First-principles data

compound; case; functional; remark; result
bare, unpassivated NiSi(010) (space group No. 62, Pnma setting, b shortest); N atom (bonded to 3 C and Al) of intact adsorbed AlH3(NMe3), adsorption density 0.89 nm⁻²; r2SCAN ΔSCF on r2SCAN+rVV10 geometries; "not checked against measurements; the thin slab distorts; the surface is metastable, as it has a lower form; at best metastable, as a reacted form is lower; the hole is probably overscreened in this small cell"; "core-level N 1s binding-energy shift (relative to N bonded to 3 C and Al in gaseous AlH3(NMe3), after adding the adsorbate-free surface's work function) 0.28 eV; final-state (screening) part of the N 1s shift (relative to N bonded to 3 C and Al in gaseous AlH3(NMe3), after adding the adsorbate-free surface's work function) -1.78 eV"
amorphous In-Ga-Zn oxide (In:Ga:Zn = 2:1:1); "O atom (neighbours Zn at 1.98 Å (which has 5 O), In at 2.02 Å (5 O), In at 2.15 Å (6 O); 3.02 Å from the defect) at an O vacancy (charge 0; the missing O was bonded to 2 In and 1 Ga; nearest metals Ga at 1.6 Å, In at 1.9 Å, In at 2.6 Å, Zn at 2.7 Å and Zn at 2.9 Å)"; r2SCAN with a full core hole; "such values missed their lab check; a learned potential made the glass"; "shift of the onset of the O K-edge absorption (relative to the same atom without the defect) -0.49 eV; shift of the centroid of the O K-edge absorption (relative to the same atom without the defect) -0.05 eV"
cyclo[CH2CH2CHCHCH2CHCHCH]* → cyclo[CH2CHCHCH2CHCHCHCH]* + H* on Cu(111); -; rev-vdW-DF2; not checked against measurements; reaction energy (each species adsorbed separately) 0.34 eV
excess W atom in non-crystalline Ta4N; starting positions at the largest voids, after relaxation, mean over sites; DFT (r2SCAN); a learned potential made the glass; "Bader charge of W (at the easiest hop's saddle) -0.38 e; Bader volume of W (at the easiest hop's saddle) 19.6 Å³; magnetic moment of W (at the easiest hop's saddle) 0.0 μB; distance from W to its nearest atom (at the easiest hop's saddle) 2.24 Å"
BaTiO3 in the perovskite structure with 1 vacant Ba site and 1 vacant O site for every 8 formula units; most stable configuration found, fully relaxed cell, monoclinic Cm, pseudocubic a ≤ b ≤ c, monodomain, constant strain, T = 0 K; DFT (LDA); "the same calculation in r2SCAN+rVV10 missed its lab check; seems to include a switch that may be irreversible; the cell is polar, so this may be a frozen ferroelectric's response"; "permittivity between fields of ±1 MV/cm (along b) 178; polarization induced by 1 MV/cm (along b, in the stiffer sense) 7.05 μC/cm²; energy density stored at 1 MV/cm (along b, in the stiffer sense) 3.03 J/cm³; polarization induced by 1 MV/cm (along b, in the softer sense) 24.27 μC/cm²; energy density stored at 1 MV/cm (along b, in the softer sense) 11.25 J/cm³"
4H-SiC(000-1) with single-bilayer steps and hydrogen passivation everywhere but the reaction site; "reaction H2O(g) → OH* + H* (dissociative adsorption; OH goes to the Si atom and H to the C atom) at an atom of a step's edge and a top atom bonded to it (bare Si and bare C), 2.62 nm² simulation cell"; HSE06-D3(BJ)//r2SCAN+rVV10; not checked against measurements; "adsorption energy before reaction (negative if bound) -0.98 eV; reaction energy (from the separated reactants to the product) -3.83 eV"
the gas-phase protolysis PtCl2(CO)2 + CH3CH(CH3)OH → Pt(CH3CH(CH3)O)Cl(CO)2 + HCl; -; transition-state theory with Eckart tunneling on ωB97M-V//ωB97X-D3(BJ); this method missed its lab check on rates; "log10 of the rate constant in cm³ molecule⁻¹ s⁻¹ (100 °C, high-pressure limit) -26.9; log10 of the rate constant in cm³ molecule⁻¹ s⁻¹ (200 °C, high-pressure limit) -24.5; log10 of the rate constant in cm³ molecule⁻¹ s⁻¹ (300 °C, high-pressure limit) -23.0; log10 of the rate constant in cm³ molecule⁻¹ s⁻¹ (400 °C, high-pressure limit) -21.9"
amorphous In-Ga oxide (In:Ga = 2:1); "O atom (bonded to 3 Ga; 2.64 Å from the defect) at an O vacancy (charge +2; the missing O was bonded to 3 In and 1 Ga; nearest metals Ga at 2.1 Å, In at 2.2 Å, In at 2.6 Å, In at 2.6 Å and Ga at 3.3 Å)"; HSE06 on r2SCAN geometries; "such values missed their lab check; a learned potential made the glass"; quadrupole coupling C_Q of ¹⁷O 5.03 MHz